When atomic H adsorbed on Ni/Si-terminated NiSi(010) (axes b < a < c) is calculated with rev-vdW-DF2, the net QTAIM charge on the adsorbate is -0.63 e, the adsorbate-induced work function change, one adsorbate per 1.16 nm² is 0.00 eV and the highest unscaled harmonic adsorbate frequency ω_max is 2013 cm^-1. We ran transition-state theory on optB88-vdW//r2SCAN+rVV10 on the reaction Ru(PhEt)(Et-chd) → Ru(PhEt)* + Et-chd* (Ru(PhEt)(Et-chd) = (1-ethyl-1,4-cyclohexadiene)(ethylbenzene)ruthenium) at a full inhibitor layer of butanal (bound by butanal → C4H7O* + ½ H2; 3.8 per nm²) on bare Ru(0001) (1.57 nm² cell, gas at 10 Pa) (remark: not checked against measurements; a surface atom is drawn up, over an unknown barrier; from a constrained structure, not a true saddle; its electronic state is in doubt; the inhibitors move aside, over an unknown barrier; with estimated vibrations) and found that its lg(k/s⁻¹) for the reaction starting from the adsorbed state, 250 °C is -36.2. When Zr on Si's site in 4H-SiC (P63mc) (in its lowest form at each charge) is calculated with HSE06 (remark: not checked against measurements), the P_min (q = 0), lowest principal value of the elastic dipole tensor Pij (P > 0 for expansion) is 11.2 eV, the intermediate eigenvalue of the elastic dipole tensor in charge state 0 (positive for lattice expansion) is 17.4 eV and the P1 in the 0 charge state (elastic dipole principal values ordered P1 ≥ P2 ≥ P3, positive for dilatation of the crystal) is 17.4 eV. When a free-standing (101) film of 8 cation layers cut from polar orthorhombic (Pca21) HfO2 (polar axis c, with 1 × (Cl⁻ added on the positive face and H⁺ added on the negative face) per 36 Å² cell) is calculated with one-shot HSE06 on r2SCAN+rVV10 orbitals and geometries (remark: not checked against measurements; sensitive to the arrangement of H), the IP − IP_bare (each from the bulk valence band edge and averaged over both faces) is 0.03 eV.